Simulation summary

formula; system; method; remark; infrared intensity (per cell, field normal to the surface) [km/mol]
(101) surface of α-cristobalite SiO₂ with 4.9 Q³ silanols/nm²; "band of the Si-O stretch of OH bonded to Si (mixed with the bend of OH bonded to Si; motion of the slab's own bonds; the lower in wavenumber of 2 such; 2 modes per cell) at the reacting site after the step O-Ru(C5H5)* + H2O + H2O → O-Ru(OH)* + CpH + H2O (earlier: RuCp2 binds at O-H and loses Cp as CpH), 1.6 nm² surface cell"; rev-vdW-DF2; "not checked against measurements; the product may have lower forms"; 90